tetragonal MgCd4O5 [I4/m, #87], uniaxially strained by -2% along [100] / HSE06 / theoretical smallest direct gap 2.562 eV / energy relative to the unstrained cell 2.483 meV/atom / uniaxial stress, positive in tension -3.134 GPa
tetragonal LaLuK2F8 [P4/mmm, #123] / r²SCANh / theoretical smallest direct gap 8.198 eV